First-principles data

Ru$_{2}$AlSi$_{2}$ in P$\bar{3}$m1
functional: DFT-PBEsol
lowest optical phonon frequency at Γ (imaginary shown as negative): 136.5 cm⁻¹

Cu$_{3}$AgIn in Cm, at p = 10 GPa
functional: PET-OMAD-S (machine-learned potential)
remark: doubtful: it relaxed to a cell whose proportions differ from the given one's by over 8%
lowest optical phonon frequency at Γ (imaginary shown as negative): 105.8 cm⁻¹

gray As in R-3m, -1% uniaxial strain along [11-20]
functional: r2SCAN+D3(BJ)
lowest optical phonon frequency at Γ (imaginary shown as negative): 186.4 cm⁻¹

Ba$_{2}$LaAuO$_{6}$ in Fm$\bar{3}$m
functional: PET-MAD-S 1.6+D3(BJ) (machine-learned potential)
lowest optical phonon frequency at Γ (imaginary shown as negative): -109.8 cm⁻¹